Simulation summary

crystal; symmetry; method; result
rhombohedral Al4MgO8Zn; R-3m, rhombohedral; an optimally tuned hybrid with spin-orbit coupling; theoretical bandgap energy 8.09 eV
NaLa2Th3; P-3m1; r2SCAN; V/N 34.5 Å³ per atom